{"compound": "K2Hg2NiBr8", "space_group": "C2/m, no. 12", "method": "r2SCAN+U+rVV10", "electron mass (at 18° from c) [m_e]": 5.4, "electron mass (at 18° from the normal to the bc plane) [m_e]": 14, "electron mass (along b) [m_e]": 32}